DFT results

formula, space group, case, method, remark, result
Mo₂Ru₃, I4/mmm, -, HSE06, -, density of states within about 0.2 eV of the Fermi level 0.770 states/eV per atom
Fe₇Al₂, P3̄m1, -, HSE06, -, density of states within about 0.2 eV of the Fermi level 0.318 states/eV per atom; spin polarisation near the Fermi level -20.93 %; largest spin moment on one atom 3.040 μB
MgGa₂, P6/mmm, -, HSE03, -, density of states within about 0.2 eV of the Fermi level 0.268 states/eV per atom; mean Fermi velocity 14.69 10⁵ m/s
Ag₂Ga₂S₃Se, R3m, -, BEEF-vdW, -, density of states within about 0.2 eV of the Fermi level 0.458 states/eV per atom
TaTiW4Mo2, P-4m2, -, HSE06, -, density of states within about 0.2 eV of the Fermi level 0.508 states/eV per atom
MgSn₃, Pm3̄m, -, PBEsol, doubtful, density of states within about 0.2 eV of the Fermi level 0.526 states/eV per atom; mean Fermi velocity 8.125 10⁵ m/s
Hf4Nb4InGa, Cmmm, -, mBEEF, -, density of states within about 0.2 eV of the Fermi level 0.906 states/eV per atom
ZrAgCd2, P4/mmm, on the lattice of ZrAgIn2, vdW-DF-cx, -, density of states within about 0.2 eV of the Fermi level 1.048 states/eV per atom; mean Fermi velocity 3.356 10⁵ m/s
alpha-TiPt, -, -2% biaxial strain in the (001) plane, LDA, -, density of states within about 0.2 eV of the Fermi level 0.965 states/eV per atom; mean Fermi velocity 3.501 10⁵ m/s
hR24-WB₃, -, -, HSE06, -, density of states within about 0.2 eV of the Fermi level 0.083 states/eV per atom; shear modulus (Hill average) 263.5 GPa; Young's modulus (Hill average) 615.5 GPa; elastic constant C11 687.5 GPa; elastic constant C12 103.4 GPa; elastic constant C13 178.2 GPa
MgScInSi, Pmmm, on the lattice of MgScInAl, r²SCAN, -, "density of states within about 0.2 eV of the Fermi level 0.445 states/eV per atom; mean Fermi velocity 6.351 10⁵ m/s; Drude plasma energy (mean over directions) 5.779 eV; resistivity times mean free path, ρλ (mean over directions) 11.69 10⁻¹⁶ Ω m²"
V₃Mo, Cmcm, -, OFR2, -, density of states within about 0.2 eV of the Fermi level 1.357 states/eV per atom